| compound | space group | system | functional | remark | result |
|---|---|---|---|---|---|
| hexagonal gallium mononitride | - | manganese replacing gallium (Mn_{Ga}), charge 0, spin 2, about C3v symmetry, nucleus: N with 1 Mn at 1.91 Å and 3 Ga at 1.97 to 1.98 Å, 1.91 Å from the atom with the most spin | r²SCAN on HSE06 geometries | in a test radical the isotropic part was over 25% off the all-electron value | isotropic hyperfine parameter A_iso of ¹⁴N -2.75 MHz; ¹⁴N anisotropic hyperfine constant b (A∥ = a + 2b) -1.58 MHz |
| the aqueous cleavage of the Si-O bond of SiF3-OSi(OSiH3)3 (a cluster model of SiO2) by F⁻ | - | 3 further explicit waters, etchant at 1 mol/L, a second alternative to the lowest path found, associative path | LC-ωPBE-D3(BJ)/SMD//B3LYP-D4 | this method missed its lab check; rough, as a constrained structure stands in for a saddle | Δ‡G at 25 °C (greatest increase from the reactants or any preceding local minimum) 46.9 kJ mol⁻¹ |
| cleavage of the Ge–Ge bond in GeH(GeH3)(OH)-GeH3 (Ge cluster model) by F⁻ in aqueous solution | - | 3 additional explicit waters, etchant concentration 1 mol/L, associative mechanism, alternative to the lowest-energy path located | PBE0-D3(BJ)/SMD//B3LYP-D4 | this method missed its lab check; rough, as a constrained structure stands in for a saddle; ωB97M-V's barriers for Ge and SiGe are far above those from measured etch rates | Δ‡G at 25 °C (greatest increase from the reactants or any preceding local minimum) 124.6 kJ mol⁻¹ |
| gaseous Fe(CO)4(SMe2) | - | name: tetracarbonyl(dimethyl sulfide)iron | ωB97X-D3(BJ) | - | zero-point energy E_ZP 3.083 eV |
| aqueous cleavage of the Si-Si bond of SiH3-SiH3 (a cluster model of silicon) by two HF | - | 1 M pre-complexed etchant, +3 explicit H2O, direct reaction, no adduct formed | ωB97M-V/SMD//B3LYP-D4 | this method missed its lab check | Δ‡G at 25 °C (greatest increase from the reactants or any preceding local minimum) 118.2 kJ mol⁻¹; log10 of the per-bond transition state theory rate in s⁻¹ at 25 °C with 1 M preformed etchant complex -7.9 |
| a-SiO2/a-InGaZnO4 stack (model 2) | - | N on O's site with added H (charge +4; spin moment 2 μB; 2.6 Å into the amorphous InGaZnO4 from the interface; nearest its centre are O at 1.5 Å, H at 1.6 Å and N at 1.6 Å) in a stack | PBEsol on HSE06 geometries | atoms' shifts narrowly missed their lab check; one small model of the interface; includes a wider rearrangement of the stack | initial-state In 3d BE with the defect minus that without it, for one atom 3.7 Å from the defect center 1.30 eV; initial-state O 1s BE with the defect minus that without it, for one atom 3.9 Å from the defect center 1.34 eV; initial-state O 1s BE with the defect minus that without it, for one atom 4.1 Å from the defect center 0.55 eV; initial-state O 1s BE with the defect minus that without it, for one atom 4.2 Å from the defect center 1.20 eV; initial-state O 1s BE with the defect minus that without it, for one atom 4.4 Å from the defect center 0.53 eV |
| gas-phase EI fragmentation pathway RuH(CO)2 + e⁻ → Ru(CO)2 + H⁺ + 2e⁻ | - | - | PBE0-D3(BJ)//ωB97X-D3(BJ) | not checked against measurements | thermodynamic threshold energy at 0 K 16.28 eV |
| pristine (0001) facet of α-phase Al2O3 | - | C atom (bonded to H and 2 C; one of 5 alike) of intact adsorbed aniline, adsorbed at an areal density of 0.73/nm² | HSE06 ΔSCF on r²SCAN+rVV10 geometries | - | C 1s core-level binding energy (CLBE, from the surface's pre-adsorption vacuum level, aligned to one measured peak) 290.80 eV |
| a single Ir adatom on monolayer h-BN | - | unreacted with the surface | HSE06+D3(BJ)//r²SCAN+rVV10 | the same calculation in r2SCAN+rVV10 missed its lab check | binding energy relative to the free atom (positive = bound) 0.78 eV |
| gas-phase reaction Sc(N(CH3)2)3 → Sc(N(CH3)2)2 + N(CH3)2 | - | - | a collision-limit estimate on r²SCAN-D4//PBE0-D3(BJ) with Lindemann falloff | not checked against measurements | upper-limit log10 k (k in s⁻¹) at 300 °C with 100 Pa of N2 as bath gas -10.9 |
| IrAl | No. 221 | substrate-free layer, 0.64 nm thick, parallel to the (110) plane, 3 atomic planes, ordered array of 7.9 O adatoms per nm² on the upper surface | RPBE on rescaled r²SCAN geometries | this method missed its lab check on elements' work functions | mean work function φ (upper and lower surfaces) 5.31 eV |
| Se_S in free-standing monolayer 2H-MoS2 | - | - | hybrid DFT (HSE06) | a lower bound, as the guest's own compounds aren't counted; not checked against measurements | uncharged-defect formation energy (Mo-rich, μ_Se from solid Se) -1.15 eV; uncharged-defect formation energy (S-rich, μ_Se from solid Se) 0.31 eV |
| Si-C cleavage by HF(aq) in Si(OH)3-CH2SiH3 (cluster model for SiC or SiCO) | - | 3 more waters included explicitly, 1 mol dm⁻³ etchant, proceeds dissociatively | r²SCAN-D4/SMD//B3LYP-D4 | this method missed its lab check; in ωB97M-V/SMD it lies below a neighboring minimum, so is no barrier from that side | G_rel(TS2) at 25 °C (Si–C bond rupture and H transfer, separated reactants = 0) 133.1 kJ mol⁻¹ |
| amorphous Ga-Zn-O with Ga:Zn = 1:5 | - | Zn atom (bonded to 4 O; to 3 O without the defect; 2.75 Å from the defect) at an O vacancy (charge +2; the missing O was bonded to 4 Zn; nearest metals Zn at 1.9 Å, Zn at 2.4 Å, Zn at 2.7 Å, Zn at 2.8 Å and Ga at 3.1 Å) | HSE06 on r²SCAN geometries | such values missed their lab check; a learned potential made the glass; includes a lasting rearrangement of the glass | ⁶⁷Zn quadrupolar coupling constant C_Q 35.9 MHz |
| the reaction Al(N(CH3)2)* → Al* + N(CH3)2* on Al/Ni-terminated NiAl(110) | - | - | rev-vdW-DF2 | this method puts whole depositions too far uphill | surface reaction energy ΔE, each adsorbate in its own cell 1.00 eV |
| gas-phase ion-pair formation e⁻ + IrCp(C2H4)(CO) → IrCp(C2H4)⁻ + CO⁺ + e⁻ | - | - | ωB97M-V//ωB97X-D3(BJ) | not checked against measurements | thermodynamic threshold energy at 0 K 15.79 eV |